{"compound": "NiCu₂Zn₃", "space_group": "P4/mmm", "method": "r2SCAN", "theoretical bandgap energy [eV]": 0.00}
{"compound": "wurtzite MgSe", "space_group": "P6₃mc", "system": "+2% biaxial strain in the (0001) plane", "method": "r2SCAN", "theoretical bandgap energy [eV]": 3.11, "measured": "unstrained MgSe (zincblende, F-43m): band gap 4.0 eV"}
{"compound": "InSiTe₂S", "space_group": "C2", "system": "at 2 GPa", "method": "HSE06+D3(BJ)", "theoretical bandgap energy [eV]": 0.78}
{"compound": "CdIr₂Ge₂", "space_group": "I4/mmm", "method": "LDA", "theoretical bandgap energy [eV]": 0.00}
{"compound": "ZnSbAs", "space_group": "P3m1", "system": "on the lattice of HgSbAs", "method": "HSE06", "theoretical bandgap energy [eV]": 0.00}
{"compound": "Rb₂TiBr₆", "space_group": "I4/m", "system": "on the lattice of Rb2ZrBr6", "method": "evGW0@r²SCAN", "theoretical bandgap energy [eV]": 4.36}
{"compound": "ZrSnO₄", "space_group": "I4₁md", "method": "HSE06", "theoretical bandgap energy [eV]": 4.02}
{"compound": "rhombohedral Sb", "space_group": "R3̄m", "system": "-1% biaxial strain in the (11-20) plane", "method": "LDA", "theoretical bandgap energy [eV]": 0.00, "measured": "unstrained Sb (amorphous): band gap 0.1 eV"}
{"compound": "CsCl-type RhAl", "system": "-1% biaxial strain in the (110) plane", "method": "rev-vdW-DF2", "theoretical bandgap energy [eV]": 0.00}
{"compound": "GaAl₃N₃P", "space_group": "Amm2", "system": "-1.5% uniaxial strain along [010]", "method": "PBEsol", "theoretical bandgap energy [eV]": 0.00}
{"compound": "LiCa₂AsO", "space_group": "P4/mmm", "method": "r²SCAN50", "theoretical bandgap energy [eV]": 3.39}
{"compound": "Si7C", "space_group": "Amm2", "system": "+1.12% shear strain between [100] and [001]", "method": "r2SCAN", "theoretical bandgap energy [eV]": 0.00}